First-principles data

Within HSE06, a substitutional vanadium impurity at the Ga site in IGZO (P2/m) (Ga and Zn ordered in rows, charge +1, spin 1/2, about Cs symmetry, nucleus: In with 6 O at 2.14 to 2.22 Å, 3.63 Å from the atom with the most spin, mean of 2 alike) (remark: the isotropic part lacks core polarization) is found to have a smallest-magnitude principal value of the ¹¹⁵In hyperfine tensor of 38.3 MHz, a principal ¹¹⁵In hyperfine coupling constant of intermediate magnitude of 38.4 MHz and an A(¹¹⁵In) principal value (largest in magnitude) of 44.8 MHz. Within HSE06, Y on In's site in bixbyite In2O3 (Ia-3) (charge +1, spin 1/2, on the In site with 6 O at a mean 2.19 Å, about C2 symmetry, nucleus: In with 6 O at 2.12 to 2.23 Å, 4.96 Å from the atom with the most spin, mean of 2 alike) (remark: the isotropic part lacks core polarization) is found to have a smallest-magnitude principal value of the ¹¹⁵In hyperfine tensor of -14.1 MHz, a principal ¹¹⁵In hyperfine coupling constant of intermediate magnitude of -15.5 MHz and an A(¹¹⁵In) principal value (largest in magnitude) of -15.7 MHz.